Calculated properties

## monoclinic Pt₇CuGe₂ (space group Cm, no. 8)
r2SCAN meta-GGA results
mean distance from the Cu site to its 11 nearest neighbours: 2.762 Å